{"formula": "Al3PtCu4", "sg": "P2/m", "xc": "MACE-MPA-0 (machine-learned potential)", "remark": "doubtful: it relaxed to a cell whose proportions differ from the given one's by over 8%", "ΔEf [eV/atom]": -0.3}
{"formula": "Sr2Rh2Pt", "sg": "Immm", "case": "on the lattice of Sr2Rh2Ni", "xc": "r²SCAN", "mean density of states in a window of roughly ±0.2 eV centred on EF [states/eV per atom]": 0.775}
{"formula": "YPd", "sg": "Cmcm", "xc": "GGA-PBEsol", "ΔEf [eV/atom]": -0.9, "lab value": "YPd (phase not stated): formation enthalpy = -190 kJ/mol (298 K, high temperature calorimetry)"}
{"formula": "Li2Al", "sg": "Cmcm", "case": "using the Ti2Al cell parameters", "xc": "GGA-PBEsol", "remark": "doubtful: a control may not isolate what it is meant to, or may not be quite as described", "average distance from each atom to its closest neighbor [Å]": 2.753, "Li-site bond length averaged over the 12 nearest neighbours [Å]": 2.858}
{"formula": "C14H16Cu2N8S4", "sg": "P-1", "case": "at p = 2 GPa", "xc": "LDA", "largest local magnetic moment (spin contribution) [Bohr magnetons]": 0.411}
{"formula": "rhombohedral perovskite potassium niobate", "case": "(10-10)-plane biaxial strain: +2%, cell clamped out of plane", "xc": "B3PW91", "calculated energy gap [eV]": 3.9}
{"formula": "AlB2-type tantalum diboride", "case": "uniaxially strained by -1% along [0001]", "xc": "r²SCAN", "avg. transverse strain εT [%]": 0.282}
{"formula": "C6H6Se6", "sg": "P2_1/c", "case": "using the C6H6S6 cell parameters", "xc": "rVV10", "directionally averaged hole effective mass (harmonic mean) [m_e]": 1.094}
{"formula": "Rb2O (rubidium oxide)", "sg": "Fm-3m", "case": "using the K2O cell parameters", "xc": "r²SCAN+D4", "calculated lowest direct band-gap energy E_dir [eV]": 2.972}
{"formula": "Zr2V4Mo2Si3Ge", "sg": "C2", "case": "using the Zr2Ta4Mo2Si3Ge cell parameters", "xc": "GGA-PBEsol", "calculated energy gap [eV]": 0.0}
{"formula": "NbAlW2Ru4Co8", "sg": "I4mm", "xc": "r²SCAN", "calculated energy gap [eV]": 0.0}
{"formula": "Pt3Cu3Al2", "sg": "Pmmm", "xc": "GGA-PBEsol", "mean atomic volume [A^3/atom]": 13}
{"formula": "α-aluminum hydride", "case": "at p = 20 GPa", "xc": "r²SCAN", "CBM effective mass [m_e]": 0.35}
{"formula": "LaRh2O6", "sg": "P-31m", "case": "biaxially strained by -1.2% in the (10-10) plane", "xc": "MACE-MPA-0 (machine-learned potential)", "mean atomic volume [A^3/atom]": 13}
{"formula": "Pb3SeTe2", "sg": "P-3m1", "xc": "r²SCAN", "mean atomic volume [A^3/atom]": 33}
{"formula": "Pb2Hf7O16", "sg": "R-3", "xc": "MN12-SX", "calculated lowest direct band-gap energy E_dir [eV]": 4.891}
{"formula": "C18H10Cl2P2O4", "sg": "P2_1/c", "xc": "rVV10", "mean atomic volume [A^3/atom]": 11}
{"formula": "Sc3Sb2Se", "sg": "Immm", "xc": "optB88-vdW", "incompressibility [GPa]": 71}
{"formula": "Ag2GeTe3", "sg": "Cmc2_1", "xc": "GGA-PBEsol", "ΔEf [eV/atom]": 0.0}
{"formula": "CrRu3", "sg": "Pmmn", "xc": "MACE-MPA-0 (machine-learned potential)", "mean atomic volume [A^3/atom]": 14}
{"formula": "Ba2Ag4InSn3", "sg": "P-4m2", "xc": "HSE06", "mean density of states in a window of roughly ±0.2 eV centred on EF [states/eV per atom]": 0.411, "shear modulus (VRH average) [GPa]": 21.90, "Young's modulus E in the Hill approximation [GPa]": 57.24, "C11 [GPa]": 85.38, "C12 [GPa]": 17.59, "C13 [GPa]": 41.22}
{"formula": "Cu2InGaO4", "sg": "P-6m2", "xc": "r²SCAN", "remark": "doubtful", "directionally averaged hole effective mass (harmonic mean) [m_e]": 3.191}
{"formula": "Se", "sg": "R-3m", "case": "at 8 GPa", "xc": "r²SCAN+D3(BJ)", "lattice constant a [Å]": 3.205, "c lattice constant [Å]": 14.50, "mass density [g/cm³]": 6.101, "average distance from each atom to its closest neighbor [Å]": 2.154, "min. Se–1NN distance [Å]": 2.154, "first-shell Se bond distance (max.) [Å]": 2.154, "lab value": "Se (phase not stated) at ambient pressure: density = 4.81 g/cm³ (printed as specific gravity)"}
{"formula": "Ga3Al3N4P2", "sg": "P3m1", "case": "uniaxially strained by -4.5% along [11-20]", "xc": "r²SCAN", "lattice constant a [Å]": 3.345, "c lattice constant [Å]": 16.88, "mass density [g/cm³]": 4.270, "average distance from each atom to its closest neighbor [Å]": 1.991, "min. Ga–1NN distance [Å]": 1.971, "first-shell Ga bond distance (max.) [Å]": 2.209}